Calculated properties

We ran r²SCAN on interstitial O atom in the vicinity of the a-HfO2/a-In2O3 interface (1.4 Å into the amorphous In2O3 from interface 1, bonded to 2 In + 1 O at charge +2, bonded to 4 In at charge -2) (remark: one site in one model; the glass itself may hold the carrier; not converged with the cell's size; the same calculation in HSE06 missed its lab check) and found that its Fermi level above the amorphous In2O3 VBM at which charge states 0 and -2 have equal formation energy is 0.87 eV.